DFT results

Crystal, Theory, Remark, Adatom energy at the step bottom relative to the terrace [eV]
lone Mo adatom at a square-microfaceted A step on Au(111), GGA-PBEsol, "the adatom is metastable, as it's lower once it enters or rearranges the surface", -1.160
isolated Mn adatom at a close-packed step edge of Pt(100), RPBE, -, -0.205